Computed values

rutile TiO2 with 1 Sr_Ti and 1 V_O per 16-f.u. cell, most stable of the configurations tested, unstressed, monoclinic Cm; DFT-PBEsol (remark: not checked against measurements; the rutile cell is partly reconstructed; the rutile cell can't hold a distortion that may lower it); softest optical mode frequency at Γ (47 atoms per cell, LO-TO splitting not included) 60 cm^-1; maximum optical phonon frequency at Γ (47-atom cell, LO–TO splitting neglected) 871 cm^-1
anatase TiO2 with 1 Y for Ti and 1 F for O in 8 formula units, lowest arrangement found, stress-free, space group P1; DFT-PBEsol (remark: not checked against measurements; functionals give different space groups); softest optical mode frequency at Γ (24 atoms per cell, LO-TO splitting not included) 28 cm^-1; maximum optical phonon frequency at Γ (24-atom cell, LO–TO splitting neglected) 811 cm^-1
perovskite cell of 4 SrTiO3 units with 1 of its titanium atoms replaced by hafnium, (110) layer biaxially strained by +2%, P1 space group; DFT-PBEsol (remark: not checked against measurements; for one orientation of the dopants); softest optical mode frequency at Γ (20 atoms per cell, LO-TO splitting not included) 38 cm^-1; maximum optical phonon frequency at Γ (20-atom cell, LO–TO splitting neglected) 804 cm^-1
perovskite cell of 4 SrTiO3 units with 3 of its strontium atoms replaced by barium, lowest arrangement found, (111) film at -2% biaxial strain, space group Pm; DFT-PBEsol (remark: not checked against measurements; for one orientation of the dopants); softest optical mode frequency at Γ (20 atoms per cell, LO-TO splitting not included) 99 cm^-1; maximum optical phonon frequency at Γ (20-atom cell, LO–TO splitting neglected) 805 cm^-1
rutile TiO2, (101) film strained 25% of the way to the lattice of SnO2, space group P1; DFT-PBEsol (remark: not checked against measurements; its symmetry isn't settled; a negative frequency is imaginary); softest optical mode frequency at Γ (24 atoms per cell, LO-TO splitting not included) -2 cm^-1; maximum optical phonon frequency at Γ (24-atom cell, LO–TO splitting neglected) 781 cm^-1
perovskite-structured BaTiO3, (001) film at +2% biaxial strain, space group Amm2; DFT-PBEsol (remark: not checked against measurements); softest optical mode frequency at Γ (20 atoms per cell, LO-TO splitting not included) 98 cm^-1; maximum optical phonon frequency at Γ (20-atom cell, LO–TO splitting neglected) 767 cm^-1
rutile TiO2 with 2 Gd_Ti and 1 V_O per 16-f.u. cell, lowest-energy configuration found, zero stress, space group P1; DFT-PBEsol (remark: not checked against measurements; the rutile cell is partly reconstructed; the rutile cell can't hold a distortion that may lower it); softest optical mode frequency at Γ (47 atoms per cell, LO-TO splitting not included) 43 cm^-1; maximum optical phonon frequency at Γ (47-atom cell, LO–TO splitting neglected) 831 cm^-1
Sn-substituted anatase TiO2 (1 Sn on Ti sites per 8 formula units), coherently strained (001) film, biaxial ε∥ = 0%, P-42m symmetry; DFT-PBEsol (remark: not checked against measurements); softest optical mode frequency at Γ (24 atoms per cell, LO-TO splitting not included) 62 cm^-1; maximum optical phonon frequency at Γ (24-atom cell, LO–TO splitting neglected) 804 cm^-1